Simulation summary

HSE run on interstitial H near the Al2O3/As-terminated GaAs(001) interface, 8.8 Å into the GaAs from interface 1, the upper As-terminated (001) face of GaAs against Al2O3, bonded to 1 As + 1 Ga at charge +1, bonded to 1 Ga at charge -1 (remark: one site in one model; this method missed its lab check) finished: E(+1/-1) − E_V, with E_V of GaAs = 0.79 eV, trap level (+1/-1) below E_C of GaAs = 0.46 eV, (+1/-1) charge transition level above the VBM of amorphous Al2O3 = 4.71 eV, trap level (+1/-1) below E_C of a-Al2O3 = 0.73 eV
HSE run on Ga-on-As substitution close to the interface of a pseudomorphic Al0.25Ga0.75As layer on GaAs(001), 0.9 Å into the GaAs from interface 1, site bonded to 4 Ga (remark: one site in one model; one charge is only metastable; not converged with the cell's size; this method missed its lab check) finished: E(+2/+1) − E_V, with E_V of GaAs = -0.24 eV, trap level (+2/+1) below E_C of GaAs = 1.48 eV, E(+2/+1) − E_V, with E_V of Al0.25Ga0.75As = -0.10 eV, trap level (+2/+1) below E_C of Al0.25Ga0.75As = 1.67 eV